Within LAK, the Mg-Ni-Cu compound Mg$_2$NiCu$_3$ (space group R$\bar{3}$m) (fixed Mg$_2$IrCu$_3$ cell) is found to have a density of states within about 0.2 eV of the Fermi level of 0.317 states/eV per atom.
Within DFT-LDA, the La-Rh-Zn compound LaRh$_2$Zn$_3$ (space group P6/mmm) is found to have a density of states within about 0.2 eV of the Fermi level of 0.516 states/eV per atom.
Within DFT-LDA, hafnium tungsten silicide (HfWSi) (space group Fmmm) is found to have a density of states within about 0.2 eV of the Fermi level of 0.650 states/eV per atom.
InB$_3$P$_2$Sb$_2$ (space group Cmm2) was studied in DFT-LDA, where its density of states within about 0.2 eV of the Fermi level equals 0.408 states/eV per atom.
the La-Au-Ag compound La$_2$Au$_3$Ag (space group Pmm2) (fixed La$_2$Au$_3$Cu cell) was studied in GGA-PBEsol, where its density of states within about 0.2 eV of the Fermi level equals 0.714 states/eV per atom, its Drude plasma energy (mean over directions) equals 4.765 eV and its resistivity times mean free path, ρλ (mean over directions) equals 12.85 10⁻¹⁶ Ω m².
Within rev-vdW-DF2, Pb4CGe3 (space group P-4m2) is found to have a density of states within about 0.2 eV of the Fermi level of 0.265 states/eV per atom.
Within r2SCAN+SOC, the Ca-Ag-Zn compound Ca$_2$AgZn (space group P4/mmm) is found to have a density of states within about 0.2 eV of the Fermi level of 0.727 states/eV per atom.
Within TPSS, the Ta-Rh compound Ta$_4$Rh$_3$ (space group P6/mmm) is found to have a density of states within about 0.2 eV of the Fermi level of 0.767 states/eV per atom.
Within rev-vdW-DF2, the Sc-Ti-Ag compound ScTi$_3$Ag$_4$ (space group I4mm) (fixed Zr$_3$ScAg$_4$ cell) is found to have a density of states within about 0.2 eV of the Fermi level of 0.795 states/eV per atom.
MgAgSe$_2$O$_6$ (space group C2/m) (+2.4% [100] uniaxial strain, lateral dimensions fixed) was studied in optB86b-vdW, where its density of states within about 0.2 eV of the Fermi level equals 0.245 states/eV per atom.
Within GGA-PBEsol, InGa2BSb4 (space group Pm) (+1% biaxial strain in the (001) plane) (remark: doubtful: the average over energy may be far from the value at the Fermi level itself, and can even change the other way) is found to have a density of states within about 0.2 eV of the Fermi level of 0.069 states/eV per atom.
the W-Mo compound WMo$_8$ (space group I4/mmm) (biaxially strained by +3.6% in the (100) plane, cell otherwise fixed) was studied in HSE, where its density of states within about 0.2 eV of the Fermi level equals 0.440 states/eV per atom, its energy relative to the unstrained cell equals 81.64 meV/atom and its mean in-plane stress, positive in tension equals 21.64 GPa.